Task: estimate the r2SCAN+rVV10 result for Sc-doped t-Hf₀.₅Zr₀.₅O₂ (P42/nmc) with 6.25% cation substitution, 1.56% charge-compensating and 1.56% uncompensated O vacancies per O site (zero stress, one Hf₁₅Zr₁₅Sc₂O₆₂ special quasirandom structure (SQS)) (remark: not checked against measurements).
Answer: tr(ε∞)/3 5.06

Q: What does DFT (r2SCAN) give for polar orthorhombic (Pca21) HfO2 with Mg on 9.38% of the cation sites and compensating vacancies on 4.69% of the O sites (stress-free, one quasi-random Hf29Mg3O61 cell) (remark: not checked against measurements; uncertain, as one strain is very soft)?
A: The bulk modulus (Voigt–Reuss–Hill average) is 197 GPa and the Hill shear modulus, GH is 89 GPa.

Q: What does a collision-limit estimate on CCSD(T)//PBE0-D3(BJ) give for the gas-phase reaction Pd(CO)2 → Pd(CO) + CO (remark: not checked against measurements)?
A: The log10(k∞,max/s⁻¹) at 200 °C is 1.8, the log10(k∞,max/s⁻¹) at 300 °C is 4.4 and the log10(k∞,max/s⁻¹) at 400 °C is 6.2.

Q: What does r2SCAN+rVV10 give for an Cu adatom at a close-packed step on Cu(100) with Ge at alternate step-edge sites (remark: this method missed its lab check on metal adatoms; the added element's arrangement is assumed)?
A: The adsorption energy of the adatom attached to the step from the lower terrace, free-atom reference (negative = bound) is -3.755 eV.